Si(111), with one H on each top Si atom, etch step (*Si)3Si• + ClF3(g) → (*Si)3SiF + ClF2(g) (the dangling bond taking F from ClF3), 1.15 nm² cell / r2SCAN+rVV10 (remark: not checked against measurements; other bonds change too) / net energy change from isolated reactants to isolated products: -3.73 eV / reaction energy before product desorption (relative to isolated reactants): -3.25 eV